crystal  symmetry  case  method  result
Ge$_{2}$PdPtS$_{6}$  Cm  -  r2SCAN+rVV10  V/N 21.4 Å3/atom
Mg2Cd3ZnO6  P2/m  -1.5% uniaxial strain along [010], other dimensions held  DFT-PBEsol  strain energy 2.083 meV/atom; uniaxial tensile stress (negative in compression) -3.482 GPa